Calculated properties

Calculations on monoclinic HfWO₅ (space group Pm, no. 6) with GGA-PBEsol (remark: doubtful) yield a hole mass (harmonic mean over directions) of 2.401 m_e.
Calculations on monoclinic Cs₂CaZn₂S₄ (space group C2/m, no. 12) (under uniaxial strain of +2% in the [010] direction) with r2SCAN+D3(BJ)-ATM yield a hole mass (harmonic mean over directions) of 0.972 m_e, an energy relative to the unstrained cell of 1.964 meV/atom and a uniaxial stress, positive in tension of 1.184 GPa.
Calculations on tetragonal Mg₂AgAlTe₄ (space group I-42m, no. 121) (-1.5% isotropic strain within the (100) plane) with r²SCAN yield a hole mass (harmonic mean over directions) of 0.484 m_e, an energy relative to the unstrained cell of 2.059 meV/atom and a mean in-plane stress, positive in tension of -0.686 GPa.
With r2SCAN+rVV10, we obtain for La2CoAlO6 (space group R-3) a hole mass (harmonic mean over directions) of 3.355 m_e.
With r²SCAN, we obtain for tetragonal Pb₅SSe₃Te (space group I4mm, no. 107) a hole mass (harmonic mean over directions) of 0.264 m_e.
Calculations on C8H4N2 (space group P21/c) (at 1.5 GPa) with non-SCC DFTB+LJ (tight binding) yield a hole mass (harmonic mean over directions) of 4.863 m_e.
With MS2, we obtain for orthorhombic BaSrRhH₅ (space group Imm2, no. 44) ([100] axis strained by +2.4%, remaining dimensions unchanged) a hole mass (harmonic mean over directions) of 1.822 m_e, an energy relative to the unstrained cell of 1.163 meV/atom and a uniaxial stress, positive in tension of 1.499 GPa.
Calculations on monoclinic Sr₂BiAsO₂Te₃ (space group Cm, no. 8) (cell parameters taken from Sr₂BiSbO₂Te₃) with r²SCAN yield a hole mass (harmonic mean over directions) of 0.261 m_e.